r2SCAN+rVV10 predicts that Mn3HTe2Br (space group P2221) has a cell volume per atom of 23.9 Å^3/atom.
r2SCAN+rVV10 predicts that AlSi2C2N (space group Cmc21) has a cell volume per atom of 10.3 Å^3/atom.
DFT (r2SCAN) predicts that ScTa3 (space group P63/mmc, #194) has a cell volume per atom of 19.7 Å^3/atom.
r2SCAN+rVV10 predicts that LaAl3Te6 (space group P6422, #181) has a cell volume per atom of 33.5 Å^3/atom.